## Cu₃Ir₄O₁₂ in Im-3
r²SCAN+U results
interband ε2 (0.5 eV): 44
interband ε2 (0.75 eV): 14
interband ε2 (1 eV): 8.0
interband ε2 (1.25 eV): 4.9
interband ε2 (1.5 eV): 2.9
interband ε2 (2 eV): 2.5

## LaScSb in P4/nmm
r²SCAN+rVV10 results
colour CIELAB (L*): 66
colour CIELAB (a*): 5
colour CIELAB (b*): -2
colour CIELAB (C*): 6

## CaMg₆Al in Amm2
r2SCAN results
unscreened plasma energy of free electrons: 5.01 eV
least unscreened plasma energy over polarisations: 4.67 eV
lowest plasmon: 11.12 eV
plasmonic quality −ε1/ε2 at 633 nm: 2.1
sunlight absorbed by an opaque piece: 16 %
daylight through a 10 nm film: 27 %

## V₂Mn₃Al₃ in Immm
r2SCAN results
plasma frequency: 3.08 eV
rms Fermi velocity: 3.36 ×10⁵ m/s
resistivity times mean free path: 19.3 ×10⁻¹⁶ Ω m²
lowest plasma frequency: 0.84 eV
highest plasma frequency: 4.16 eV
resistivity times mean free path along best axis: 11.9 ×10⁻¹⁶ Ω m²

## Mg2NbN3 in C2/m
r2SCAN results
electron effective mass: 0.45 electron masses

## EuAgBi in P6₃/mmc
r²SCAN+rVV10 results
bulk modulus: 46 GPa

## Y₂Ir₃Pd₂B₄ in Fmmm
r2SCAN results
elastic constant (C44): 85.3 GPa
elastic constant (C55): 60.9 GPa
elastic constant (C66): 79.4 GPa

## Sr2Ag6Zn in P-3m1
r2SCAN results
states at the Fermi level: 0.32 per eV per atom

## LiTlFe₂Cl₈ in C2/m
r²SCAN+U+rVV10 results
electron effective mass: 43.00 electron masses

## Sc₄RhGe₈ in Pmm2
r2SCAN results
nearest neighbours (Rh–Ge): 2.37 Å
nearest neighbours (Ge–Ge): 2.52 Å
nearest neighbours (Sc–Ge): 2.79 Å

## CaY₂Ga₂ in P4/mbm
r2SCAN results
unscreened plasma energy of free electrons: 2.51 eV
least unscreened plasma energy over polarisations: 1.65 eV
lowest plasmon: 12.90 eV
plasmonic quality −ε1/ε2 at 633 nm: 0.53
sunlight absorbed by an opaque piece: 45 %
daylight through a 10 nm film: 38 %

## Sc₃Ru₃BP₂ in P-62m
r2SCAN results
unscreened plasma energy of free electrons: 2.65 eV
least unscreened plasma energy over polarisations: 1.08 eV
lowest plasmon: 21.03 eV
sunlight absorbed by an opaque piece: 46 %
daylight through a 10 nm film: 18 %
width of hyperbolic range: 0.15 eV

## Li4RuTcO6 in C2
r²SCAN shifted to the HSE06 gap results
refractive index at 589 nm (nearly perpendicular to the ab plane): 2.38
refractive index at 589 nm (at 8° from a): 2.63
refractive index at 589 nm (at 5° from b): 3.31

## Na₃Ce₂HfS₆ in C2/m
r2SCAN results
mean Bader basin volume (Na): 9.4 Å³
mean Bader basin volume (Ce): 20.5 Å³
mean Bader basin volume (Hf): 13.2 Å³
mean Bader basin volume (S): 32.3 Å³

## Y₂Fe₃CoSi₄ in P-4m2
r2SCAN results
nearest neighbours (Co–Si): 2.25 Å
nearest neighbours (Fe–Si): 2.25 Å
nearest neighbours (Y–Si): 3.02 Å

## MnCuAu₂ in P4/mmm
r2SCAN results
sizes of spin moments (with spin-orbit coupling, Mn): 4.18 μB
net spin moment (with spin-orbit coupling): 4.35 μB per formula unit

## Cs₂US₂Br₄ in C2/m
r²SCAN shifted to the HSE06 gap + spin-orbit coupling results
calculated onset above band gap: 0.07 eV
onset of direct absorption at 10 per μm: 3.27 eV
direct absorption at 589 nm: 0.00 per μm
efficiency of an ideal solar cell 0.5 μm thick by direct absorption: 14.9 %

## MgTa₄Ru₅ in P4/mmm
r2SCAN results
electrons per atom (filled shells, Ta 5d): 3.8
band centre from the Fermi level (filled shells, Ta 5d): -3.78 eV
electrons per atom (filled shells, Ru 4d): 7.4
band centre from the Fermi level (filled shells, Ru 4d): -3.43 eV

## RbCuHgCl₄ in P2₁/m
r²SCAN+rVV10 results
mean Bader basin volume (Rb): 28.1 Å³
mean Bader basin volume (Cu): 11.8 Å³
mean Bader basin volume (Hg): 21.5 Å³
mean Bader basin volume (Cl): 28.7 Å³

## Pd₂Ag₆Au₃ in P-1
r2SCAN results
mean Bader basin volume (Pd): 16.5 Å³
mean Bader basin volume (Ag): 16.0 Å³
mean Bader basin volume (Au): 18.7 Å³

## Y₄Ir₇Sn₆ in Im-3m
r2SCAN results
wavelength (dip in reflectance): 470 nm
reflectance (dip in reflectance): 48 %

## PtB₂S₄O₁₆ in P-1
r²SCAN+rVV10 results
shear modulus: 18.4 GPa
Young's modulus: 45.4 GPa
Poisson ratio: 0.23
density: 3.53 g/cm³
hydrostatic bulk modulus: 21.1 GPa
universal anisotropy index: 8.8

## ZnBeTe2 in I-42d
r²SCAN shifted to the HSE06 gap + spin-orbit coupling results
refractive index at long wavelengths: 2.68
electronic permittivity: 7.19
refractive index at 589 nm: 2.88
birefringence at long wavelengths: 0.027
birefringence at 589 nm: 0.035
onset of direct absorption at 1 per μm: 3.17 eV

## HfZr3Sn2N2 in P3m1
r2SCAN results
plasma frequency: 5.40 eV
rms Fermi velocity: 6.68 ×10⁵ m/s
resistivity times mean free path: 12.2 ×10⁻¹⁶ Ω m²
lowest plasma frequency: 3.37 eV
highest plasma frequency: 6.17 eV
resistivity times mean free path along best axis: 9.44 ×10⁻¹⁶ Ω m²

## ScCrRh₂ in P4/mmm
r2SCAN results
colour CIELAB (L*): 80
colour CIELAB (a*): -3
colour CIELAB (b*): 8
colour CIELAB (C*): 8

## FeNbTe₃ in P2₁/m
r²SCAN+rVV10 results
elastic constant (C44): 27.0 GPa
elastic constant (C55): 19.9 GPa
elastic constant (C66): 15.3 GPa
elastic constant (C15): -3.9 GPa
elastic constant (C25): -1.3 GPa
elastic constant (C35): -18.2 GPa

## La2NbIr4Ge3 in P-4m2
r2SCAN results
permittivity at 633 nm (ε1): 11
permittivity at 633 nm (ε2): 14

## GdAuSnTe₃ in Cmcm
r²SCAN+rVV10 results
mean Bader charge (Gd): 1.71 e
mean Bader charge (Au): -0.49 e
mean Bader charge (Sn): 0.80 e
mean Bader charge (Te): -0.67 e

## Ca₂Rh₃Si in R-3m
r2SCAN results
nearest neighbours (Rh–Si): 2.51 Å
nearest neighbours (Ca–Rh): 2.87 Å

## Pd₈Ge₂As in Immm
r2SCAN results
formation energy: -0.37 eV per atom

## Ca₂Co(CN)₂ in Ibam
r2SCAN results
volume: 12.5 Å³ per atom

## CsCuHfTe₂Se in P2₁/m
r²SCAN+rVV10 results
formation energy: -1.08 eV per atom